Computed values

| formula | space group | system | functional | remark | surface energy [J/m²] |
|---|---|---|---|---|---|
| GeS2 | Fdd2 | (010) slab, film 9.4 angstroms in thickness | HSE06 | - | 0.28 |
| HgZn2SSe2 | Imm2 | (010) slab, film 4.0 angstroms in thickness | r2SCAN+D3(BJ)-ATM+SOC | doubtful: it includes the strain energy of another functional's geometry | 0.38 |
| Ba2PdAu6Si | R-3m | (11-20) slab, film 9.9 angstroms in thickness | r2SCAN+SOC | doubtful: it includes the strain energy of another functional's geometry | 0.69 |
| Y3Cu4Si2 | C2/m | (001) slab, film 15.3 angstroms in thickness | HSE06 | doubtful: it includes the strain energy of another functional's geometry | 1.18 |
| YbB12 | Fm-3m | (001) slab, film 11.2 angstroms in thickness | r2SCAN | - | 3.83 |
| YScSb2 | P-3m1 | (10-10) slab, film 14.5 angstroms in thickness | PBEsol | - | 0.93 |
| ScGa2N3 | Cmc21 | (010) surface, 8.6 Å film | N12 | doubtful: it includes the strain energy of another functional's geometry | 1.47 |
| SrRh2Zn2 | I4/mmm | (100) surface, 8.5 Å film | HSE06 | doubtful: it includes the strain energy of another functional's geometry | 1.12 |